DFT results

| compound | space group | system | theory | average DOS within approximately ±0.2 eV of the Fermi level [states/eV per atom] | maximum local spin moment [μB] |
|---|---|---|---|---|---|
| hexagonal Ni2Ge | P63/mmc | same cell size and shape as Ni2In | PBE | 0.811 | 0.000 |